Ta2W3Nb2 (R-3m) by hybrid DFT (HSE06) → density of states within about 0.2 eV of the Fermi level 0.715 states/eV per atom
TaW2N3 (Cm) by HISS+SOC → density of states within about 0.2 eV of the Fermi level 0.366 states/eV per atom
TaMoVCrC2 (P4mm) by LDA+SOC → density of states within about 0.2 eV of the Fermi level 0.548 states/eV per atom
Hf2TiRh3 (P4/mmm) by hybrid DFT (HSE06) → density of states within about 0.2 eV of the Fermi level 0.687 states/eV per atom
CrIr5 (P-62m) by PBEsol+SOC → density of states within about 0.2 eV of the Fermi level 0.853 states/eV per atom
LaRh2Si2N (I4/mmm), ε_biax = +3% in the (100) plane by DFT-PBEsol → density of states within about 0.2 eV of the Fermi level 0.433 states/eV per atom, energy relative to the unstrained cell 23.12 meV/atom, mean in-plane stress, positive in tension 7.557 GPa
SrPt2GaAl (I-4m2) by DFT-PBEsol → density of states within about 0.2 eV of the Fermi level 0.463 states/eV per atom, shear modulus (Hill average) 27.19 GPa, Young's modulus (Hill average) 74.98 GPa, elastic constant C11 125.2 GPa, elastic constant C12 83.60 GPa, elastic constant C13 93.51 GPa
Sc2SnTe4 (Cmmm) by DFT-PBEsol → density of states within about 0.2 eV of the Fermi level 0.426 states/eV per atom, shear modulus (Hill average) 25.78 GPa, Young's modulus (Hill average) 65.38 GPa, Poisson's ratio (Hill average) 0.268, longitudinal speed of sound in a polycrystal 3.682 km/s, transverse speed of sound in a polycrystal 2.072 km/s
D019 WIr3 by vdW-DF2 → density of states within about 0.2 eV of the Fermi level 0.560 states/eV per atom
Ti2FeIr2PdAl2 (P-4m2), (001)-plane biaxial strain: +2%, cell clamped out of plane by LAK → density of states within about 0.2 eV of the Fermi level 0.474 states/eV per atom, spin polarisation near the Fermi level 7.16 %, largest spin moment on one atom 2.149 μB
WRu3 (I4/mmm) by DFT (r2SCAN) → density of states within about 0.2 eV of the Fermi level 0.804 states/eV per atom, mean Fermi velocity 5.146 10⁵ m/s, Drude plasma energy (mean over directions) 6.907 eV, Drude plasma energy (in the basal plane) 6.802 eV, Drude plasma energy (along c) 7.111 eV, resistivity times mean free path, ρλ (mean over directions) 6.274 10⁻¹⁶ Ω m²
Cu3Zn5 (Cmmm), using the Pt3Zn5 cell parameters by DFT (LDA) → density of states within about 0.2 eV of the Fermi level 0.256 states/eV per atom
InSe (I4/mmm) by GAM → density of states within about 0.2 eV of the Fermi level 0.286 states/eV per atom, mean Fermi velocity 3.123 10⁵ m/s
BaScNi2Si2 (P4mm) by rev-vdW-DF2 → density of states within about 0.2 eV of the Fermi level 0.785 states/eV per atom
ZrNi2Si2 (I4/mmm), ε_biax = -1.5% in the (110) plane by GAM → density of states within about 0.2 eV of the Fermi level 0.581 states/eV per atom, energy relative to the unstrained cell 9.548 meV/atom, mean in-plane stress, positive in tension -7.549 GPa
Ga4BP4Sb (R3m), pressure: 9 GPa by rev-vdW-DF2 → density of states within about 0.2 eV of the Fermi level 0.113 states/eV per atom